Calculated properties

C (Fd-3m), B on a lattice site neighboring Si on a lattice site, q = +1, C3v / HSE06 at r2SCAN's lattice / average B–C bond length over 3 bonds to the defect B 1.526 Å